When AlGaV$_{2}$Se$_{8}$ (space group C2, no. 5) is calculated with PET-MAD-S 1.6 (machine-learned potential), the heat of formation is -0.64 eV per atom.
We ran SevenNet-l3i5+D3(BJ) (machine-learned potential) on a neutral P vacancy in In4N3P (space group P-43m) (32-atom cell, from the pure elements) and found that its E$_{f}$ is 1.35 eV.
We ran DFT-PBEsol on a substitutional In impurity at the Si site (site 2 of 2) in Si$_{5}$GeN$_{8}$ (space group I$\bar{4}$, no. 82) (10% In doping) and found that its calculated widest band gap in the vicinity of the Fermi level is 2.744 eV and its calculated HOMO-LUMO gap is 0.000 eV.
We ran WC on the (111) surface of bcc Au (8.4 Å thick film) and found that its electronic density of states near the Fermi level (within about 0.2 eV) is 0.373 states/eV per atom.
We ran DFT-PBE on the (001) surface of scheelite-type PbWO$_{4}$ (space group I4$_{1}$/a, no. 88) (6.1 Å thick film) and found that its ionization potential is 7.35 eV.
We ran DFT-PBE on the (100) surface of VMnP (space group P4/nmm) (8.7 Å film) (remark: doubtful) and found that its total magnetic moment per atom is 0.52 μ_B/atom.
When the (010) surface of PdTeSe (space group C2/m, no. 12) (4.0 Å thick film) is calculated with RPBE (remark: doubtful: it includes the strain energy of another functional's geometry), the surface energy σ is 0.22 J m-2.
When the (010) surface of TaNbAsP (space group Imm2) (8.5 Å film) is calculated with DFT-PBE (remark: doubtful: it includes the strain energy of another functional's geometry), the surface energy σ is 2.52 J m-2.